DFT results

Q: What does HISS give for a Si dangling bond (backed by two O and one Si) with P in place of the Si near the interface of SiO2 on Si(111) (1.4 Å into the amorphous SiO2 from interface 1) (remark: one site in one model; shallow levels aren't counted)?
A: The stable charge across the gap of Si is 0.00 e.